First-principles data

BaCaSc2F10 (space group I4/mmm) by r2SCAN -> effective mass of conduction electrons within the a–b plane 47 m0
TlPu<sub>2</sub>Br<sub>6</sub> (space group P-31m) by r2SCAN+U -> average Bader volume per Tl atom 35.1 Å³, average Bader volume per Pu atom 23.3 Å³, average Bader volume per Br atom 43.4 Å³
Cu2(SO4)3 (space group R-3) by r2SCAN -> d<sub>NN</sub>(S–O) 1.47 angstrom, d<sub>NN</sub>(Cu–O) 1.95 angstrom
Cs<sub>2</sub>SiH<sub>4</sub>F<sub>2</sub> (space group C2/m) by r2SCAN+SOC -> SOC-induced valence-band spin splitting 0.00 meV, valence-band spin-splitting constant 0.00 eV Å, CB spin splitting 0.00 meV, CB spin-splitting coefficient α 0.00 eV Å
Sc2RhSi3 (space group Cm) by r2SCAN -> reflectivity (450 nm) 50 %, reflectivity (550 nm) 52 %, reflectivity (633 nm) 56 %, reflectivity (650 nm) 57 %
BeGeP2 (space group I-42d) by r2SCAN -> C11 162 GPa, C12 55.5 GPa, C13 54.9 GPa, C33 166 GPa, C44 85.1 GPa, C66 85.3 GPa
NdPmAl<sub>2</sub>O<sub>6</sub> (space group Imm2) by r2SCAN shifted to the HSE06 gap -> RI (long-wavelength limit) 1.98, ε<sub>inf</sub> 3.94, n at 589 nm 2.01, long-wavelength Δn 0.043, birefringence at a wavelength of 589 nm 0.046, V-number 51
Y<sub>3</sub>Ni<sub>8</sub>Ag (space group R3m) by r2SCAN -> μ_0M_s 0.065 T, spin polarization at E<sub>F</sub> -37 %
La2AuGaSe5 (space group Cmc21) by r2SCAN+rVV10 -> C44 20.6 GPa, C55 31.5 GPa, C66 11.5 GPa
Y<sub>2</sub>InAl (space group P4/mmm) by r2SCAN -> unscreened plasma energy of the conduction electrons 3.54 eV, smallest eigenvalue of the unscreened plasma frequency tensor 3.33 eV, position of the lowest plasmon resonance 12.90 eV, plasmonic figure of merit −ε′/ε″ at 633 nm 0.15, solar absorptance α<sub>s</sub> (opaque) 40 %, luminous transmittance of a 10 nm thick film 18 %
ZrFe<sub>4</sub>P<sub>2</sub> (space group P4<sub>2</sub>/mnm) by r2SCAN -> real part of the dielectric function at 633 nm 2.0, absorptive part ε<sub>2</sub> of the complex permittivity for 633 nm light 18
Y<sub>2</sub>Ir<sub>3</sub>PtAl<sub>4</sub> (space group P-4m2) by r2SCAN -> wavelength at the reflectance minimum 550 nm, dip reflectivity R<sub>dip</sub> 50 %
Sc<sub>2</sub>Sb (space group I4/mmm) by r2SCAN -> antimony electric field gradient (V<sub>zz</sub>) -0.79 ×10²¹ V/m², (V<sub>xx</sub> − V<sub>yy</sub>)/V<sub>zz</sub> at the Sb site 0.00, Sb quadrupolar coupling constant C<sub>Q</sub> (absolute value) 10.4 MHz, highest pure quadrupole resonance frequency of antimony 3.12 MHz
WO<sub>2</sub>F (space group C2/c) by r2SCAN+U shifted to the HSE06 gap -> RI (long-wavelength limit) 2.62, ε<sub>inf</sub> 6.87, long-wavelength Δn 1.186, birefringence at a wavelength of 589 nm 0.045, lowest photon energy with direct absorption coefficient α<sub>dir</sub> ≥ 1 μm⁻¹ 1.68 eV, calculated absorption edge offset above E<sub>g</sub> 1.51 eV
CsNaTlSb (space group R3m) by r2SCAN+rVV10 -> volume 39 Å³ per atom
Ti2Pt2GeSi (space group Pm) by r2SCAN -> C44 79.2 GPa, C55 63.8 GPa, C66 63.9 GPa, C15 -0.1 GPa, C25 21.5 GPa, C35 -21.4 GPa
Na<sub>3</sub>Mg<sub>2</sub>NpS<sub>6</sub> (space group C2/m) by r2SCAN -> electron effective mass m<sub>e</sub>* along the a direction 2.9 m0, m<sub>e</sub>* along b 10 m0
BaIrAl<sub>3</sub> (space group Pm-3m) by r2SCAN -> electronic density of states N(E<sub>F</sub>) with SO coupling 0.18 per eV per atom
Ba<sub>2</sub>AgIn<sub>3</sub>Al<sub>4</sub> (space group P-4m2) by r2SCAN -> E<sub>f</sub> -0.3 eV per atom
Y<sub>2</sub>RuGa (space group P4/mmm) by r2SCAN -> reflectivity (450 nm) 47 %, reflectivity (550 nm) 51 %, reflectivity (633 nm) 53 %, reflectivity (650 nm) 53 %
LiCa2ScTe4 (space group P2/m) by r2SCAN+rVV10 -> lithium electric field gradient (V<sub>zz</sub>) 0.023 ×10²¹ V/m², (V<sub>xx</sub> − V<sub>yy</sub>)/V<sub>zz</sub> at the Li site 0.16, Li quadrupolar coupling constant C<sub>Q</sub> (absolute value) 0.023 MHz, highest pure quadrupole resonance frequency of lithium 0.011 MHz, scandium electric field gradient (V<sub>zz</sub>) -1.82 ×10²¹ V/m², (V<sub>xx</sub> − V<sub>yy</sub>)/V<sub>zz</sub> at the Sc site 0.07
Ni<sub>5</sub>GaSi (space group P4/mmm) by r2SCAN -> reflectivity (450 nm) 53 %, reflectivity (550 nm) 62 %, reflectivity (633 nm) 68 %, reflectivity (650 nm) 69 %
ScFeNiAl (space group F-43m) by r2SCAN -> magnetic moment per atom 0.0 μB per atom
Sn<sub>2</sub>VF<sub>6</sub> (space group C2/c) by r2SCAN+U -> tin electric field gradient (V<sub>zz</sub>) -21.9 ×10²¹ V/m², (V<sub>xx</sub> − V<sub>yy</sub>)/V<sub>zz</sub> at the Sn site 0.28, vanadium electric field gradient (V<sub>zz</sub>) -1.54 ×10²¹ V/m², (V<sub>xx</sub> − V<sub>yy</sub>)/V<sub>zz</sub> at the V site 0.09, V quadrupolar coupling constant C<sub>Q</sub> (absolute value) 1.93 MHz, highest pure quadrupole resonance frequency of vanadium 0.414 MHz